DFT results

Within DFT-r2SCAN, Co2AlGe2 [P-3m1] is found to have a D(E) averaged from about 0.2 eV below to about 0.2 eV above E_F of 0.375 states/eV per atom, an isotropically averaged Drude plasma energy of 4.106 eV, an intraband plasma energy for polarisation parallel to the basal plane of 4.381 eV, a free-carrier plasma energy in the c direction of 3.491 eV, an orientation-averaged ρλ product of 15.30 10⁻¹⁶ Ω m² and a ρ_0λ within the basal plane of 13.37 10⁻¹⁶ Ω m². Y2ScCu3 [P4/mmm] was studied in DFT-r2SCAN, where its D(E) averaged from about 0.2 eV below to about 0.2 eV above E_F equals 0.574 states/eV per atom, its isotropically averaged Drude plasma energy equals 5.057 eV, its intraband plasma energy for polarisation parallel to the basal plane equals 5.273 eV, its free-carrier plasma energy in the c direction equals 4.593 eV, its orientation-averaged ρλ product equals 11.21 10⁻¹⁶ Ω m² and its ρ_0λ within the basal plane equals 10.38 10⁻¹⁶ Ω m². TaNbMo3 [I4mm] was studied in AM05, where its D(E) averaged from about 0.2 eV below to about 0.2 eV above E_F equals 0.536 states/eV per atom. Within DFT-r2SCAN, BaAgCuAs2 [I-4m2] is found to have a D(E) averaged from about 0.2 eV below to about 0.2 eV above E_F of 0.330 states/eV per atom, an isotropically averaged Drude plasma energy of 2.545 eV, an intraband plasma energy for polarisation parallel to the basal plane of 2.486 eV, a free-carrier plasma energy in the c direction of 2.657 eV, an orientation-averaged ρλ product of 34.88 10⁻¹⁶ Ω m² and a ρ_0λ within the basal plane of 38.77 10⁻¹⁶ Ω m². Within DFT-r2SCAN, TiCoGe [P63/mmc] (remark: doubtful: a missing or small moment may come from starting with too little spin, or none) is found to have a D(E) averaged from about 0.2 eV below to about 0.2 eV above E_F of 0.819 states/eV per atom. Within rVV10, Pt3TeSSe4 [P3m1] ((0001)-plane biaxial strain: +1%) is found to have a D(E) averaged from about 0.2 eV below to about 0.2 eV above E_F of 0.340 states/eV per atom, an energy relative to the unstrained structure of 2.102 meV/atom and an average in-plane stress (tensile positive) of 1.447 GPa. Within DFT-PBEsol, FeMn2Pt [P4/mmm] (remark: doubtful) is found to have a D(E) averaged from about 0.2 eV below to about 0.2 eV above E_F of 1.258 states/eV per atom, a mean carrier speed at the Fermi energy of 2.598 10⁵ m/s, a spin polarisation of the electronic states near the Fermi level of 26.70 %, a shear modulus (VRH average) of 152.7 GPa, a VRH-averaged elastic modulus E of 367.9 GPa and a second-order elastic constant C11 of 327.8 GPa. Co2CuAl [I4/mmm] was studied in HISS (remark: doubtful: the cell isn't fully relaxed), where its D(E) averaged from about 0.2 eV below to about 0.2 eV above E_F equals 0.244 states/eV per atom, its spin polarisation of the electronic states near the Fermi level equals -7.91 % and its maximum site-projected spin moment equals 2.159 μ_B. InGa3NAs3 [Pm] ((010)-plane biaxial strain: +2%) was studied in r2SCAN+D3(BJ), where its D(E) averaged from about 0.2 eV below to about 0.2 eV above E_F equals 0.046 states/eV per atom, its energy relative to the unstrained structure equals 9.161 meV/atom and its average in-plane stress (tensile positive) equals 3.509 GPa. Sc5C [R-3m] was studied in SG4, where its D(E) averaged from about 0.2 eV below to about 0.2 eV above E_F equals 1.409 states/eV per atom. Within WC, Au [R-3m] is found to have a D(E) averaged from about 0.2 eV below to about 0.2 eV above E_F of 0.299 states/eV per atom and a mean carrier speed at the Fermi energy of 12.58 10⁵ m/s. Within DFT-r2SCAN, Ir7Cu [Fm-3m] (constrained to the Pt7Cu lattice) (remark: doubtful) is found to have a D(E) averaged from about 0.2 eV below to about 0.2 eV above E_F of 1.402 states/eV per atom. Within SCAN, Co2Si2Ge [P-3m1] is found to have a D(E) averaged from about 0.2 eV below to about 0.2 eV above E_F of 0.321 states/eV per atom. ZrTaGa [Imma] was studied in WC, where its D(E) averaged from about 0.2 eV below to about 0.2 eV above E_F equals 0.788 states/eV per atom. Within DFT-PBEsol, Nb4C3 [I4/mmm] (constrained to the W4C3 lattice) is found to have a D(E) averaged from about 0.2 eV below to about 0.2 eV above E_F of 0.400 states/eV per atom. Within HISS+SOC, Ta2Cu2Si2AsP [P4mm] (on the lattice of Zr2Cu2Si2AsP) is found to have a D(E) averaged from about 0.2 eV below to about 0.2 eV above E_F of 0.283 states/eV per atom. Within DFT-PBEsol, Al4AsS3 [I4/mmm] (+3.6% uniaxial strain along [001]) is found to have a D(E) averaged from about 0.2 eV below to about 0.2 eV above E_F of 0.318 states/eV per atom, an energy relative to the unstrained structure of 7.818 meV/atom and a stress along the uniaxial loading direction (positive for tension) of 3.842 GPa. Pd3Sn [Pmmn] was studied in AM05, where its D(E) averaged from about 0.2 eV below to about 0.2 eV above E_F equals 0.388 states/eV per atom. Within DFT-r2SCAN, TaNb2VC4 [P3m1] (constrained to the TaNb2SiC4 lattice) is found to have a D(E) averaged from about 0.2 eV below to about 0.2 eV above E_F of 0.377 states/eV per atom. Cu2GeO3 [Imm2] was studied in DFT-PBEsol, where its D(E) averaged from about 0.2 eV below to about 0.2 eV above E_F equals 0.135 states/eV per atom. Within optB88-vdW, NiMoP2 [P63/mmc] is found to have a D(E) averaged from about 0.2 eV below to about 0.2 eV above E_F of 0.320 states/eV per atom. MoPt2 [I4/mmm] (constrained to the TaPt2 lattice) was studied in DFT-r2SCAN, where its D(E) averaged from about 0.2 eV below to about 0.2 eV above E_F equals 0.795 states/eV per atom and its mean carrier speed at the Fermi energy equals 2.237 10⁵ m/s. Within WC, LuTiSi [P4/nmm] is found to have a D(E) averaged from about 0.2 eV below to about 0.2 eV above E_F of 0.902 states/eV per atom. NbIrCo2 [P4/mmm] (+1.6% biaxial strain in the (110) plane, other dimensions held) was studied in DFT-PBEsol, where its D(E) averaged from about 0.2 eV below to about 0.2 eV above E_F equals 0.835 states/eV per atom, its mean carrier speed at the Fermi energy equals 3.154 10⁵ m/s, its isotropically averaged Drude plasma energy equals 4.580 eV, its orientation-averaged ρλ product equals 9.920 10⁻¹⁶ Ω m², its energy relative to the unstrained structure equals 13.22 meV/atom and its average in-plane stress (tensile positive) equals 10.02 GPa.